Compound	Symmetry	System	Method	Result
(1 1 0) ZnCr2Te4 surface	#227	terminated by half a layer of Te, with Cr beneath and, on the other side, terminated by half a layer of Te, with ZnCrTe2 beneath	r2SCAN+rVV10	average surface energy 0.80 J/m2; mean tensile surface stress τ (in-plane average) -0.2 N/m
(0 1 0) Sr2Bi2O2Se3 surface	#12	terminated by Se (out of Sr2Bi2O2Se3), with Sr2Bi2O2Se2 (out of Sr2Bi2O2Se3) and Sr2Bi2O2Se3 beneath	r2SCAN	change in distance of the outermost Se atoms from the slab midplane on relaxation -0.27 Å